{"formula": "cubic SrTiO₃", "sg": "Pm-3m, cubic", "case": "at 4.5 GPa", "xc": "TASK", "remark": "doubtful", "directionally averaged hole effective mass (harmonic mean) [m_e]": 1.164}
{"formula": "tetragonal Ca₂TiSnO₆", "sg": "P4/mmm, tetragonal", "case": "at 6 GPa", "xc": "GGA-PBE", "directionally averaged hole effective mass (harmonic mean) [m_e]": 1.169}
{"formula": "HfGeSi4N8", "sg": "I-4", "case": "+1.5% uniaxial strain along [001], other dimensions held", "xc": "GGA-PBE", "remark": "doubtful", "directionally averaged hole effective mass (harmonic mean) [m_e]": 2.460}
{"formula": "monoclinic Al₈P₇As", "sg": "Cm, monoclinic", "case": "-1% biaxial strain in the (010) plane", "xc": "GLLB-SC", "directionally averaged hole effective mass (harmonic mean) [m_e]": 0.364}
{"formula": "rhombohedral In₂Ga₃P₅", "sg": "R3m, rhombohedral", "case": "-2.25% biaxial strain in the (0001) plane", "xc": "GGA-PBE", "directionally averaged hole effective mass (harmonic mean) [m_e]": 0.211}
{"formula": "Ga4AlP5", "sg": "I-4", "xc": "PBE+D3", "directionally averaged hole effective mass (harmonic mean) [m_e]": 0.237}
{"formula": "monoclinic GeSiO₄", "sg": "C2, monoclinic", "case": "+0.75% biaxial strain in the (001) plane", "xc": "GGA-PBEsol", "remark": "doubtful", "directionally averaged hole effective mass (harmonic mean) [m_e]": 4.504}
{"formula": "monoclinic Zn₂As₂O₇", "sg": "C2/m, monoclinic", "case": "+2.4% biaxial strain in the (010) plane, other dimensions held", "xc": "GGA-PBE", "directionally averaged hole effective mass (harmonic mean) [m_e]": 1.661, "strain energy [meV atom⁻¹]": 9.489, "mean biaxial stress (tension positive) [GPa]": 5.156}